Crystal, Symmetry, Case, Theory, Remark, Result, lab value
La4Ti3O12, "R-3, #148", -, DFT-PBEsol, -, unit-cell parameter a 5.532 Å; c lattice constant 25.94 Å; volumetric mass density 6.458 g/cm^3; avg. NN distance rNN 2.015 Å, "a = 5.551, c = 26.178 Å (12R)"
B2 rubidium chloride, -, +3.6% uniaxial strain along [110], DFT-PBE, -, lowest optical phonon frequency at Γ (imaginary shown as negative) 60.63 1/cm; average ε∞ 2.567, "unstrained RbCl (NaCl structure, Fm-3m): electronic permittivity = 2.19 (square of refractive index)"
Ru3Co2Ni, "P4/mmm, #123", -, DFT-PBE, -, E_form 0.30 eV per atom, -
aluminum antimonide, -, -, PET-OMAD-S (machine-learned potential), -, bulk modulus 47 GPa, "bulk modulus = 59.3 GPa (sphalerite, 300 K, from elastic constants, ultrasonic wave propagation)"
pyrite-type platinum diphosphide, "Pa-3, #205", -, DFT-r2SCAN, -, Hill-averaged Poisson ratio 0.222; polycrystalline P-wave velocity 6.364 km s⁻¹; S-wave velocity of the polycrystalline material 3.805 km s⁻¹; Debye temperature from elastic constants 501.6 K, -
NbTiN2, P-6m2, -, PET-OMAD-S (machine-learned potential), -, E_form -1.63 eV per atom, -
WMoS4, -, "sheet, +2% biaxial strain in its plane", PET-OMAD-S (machine-learned potential), without LO-TO splitting, top zone-centre optical mode 441 1/cm, -
Ir3Ag, "Cmmm, #65", on the lattice of Pt3Ag, DFT-PBE, -, calculated electronic band gap 0.00 eV, -
InGaAs2, "R-3m, #166", -, DFT-PBE, -, density of states within about 0.2 eV of the Fermi energy 0.577 states/eV per atom, -
FeCo4, C2/m, +3% uniaxial strain along [100], DFT-PBEsol, -, unit-cell parameter a 8.386 Å; cell length b 2.462 Å; c lattice constant 6.051 Å; volumetric mass density 9.035 g/cm^3; avg. NN distance rNN 2.426 Å; shortest Fe nearest-neighbour distance 2.462 Å, -
Lu3V3Sb4, "I-43d, #220", -, DFT-PBE, -, unit-cell parameter a 10.01 Å, -
ScTaO4, Cmc21, at 10 GPa, DFT-PBEsol, -, hole eff. mass (directional harmonic avg.) 2.256 m_0, -